## Mo3Si (Pm-3n), randomly placed Mo atoms on Si sites, 3.1 per 100 lattice sites, or 12% of the Si sites
DFT (PBEsol) results
shortest distance from Si to the nearest Si: 4.18 Å
shortest distance from Si to the nearest Mo: 2.69 Å
shortest distance from Mo to the nearest Mo: 2.41 Å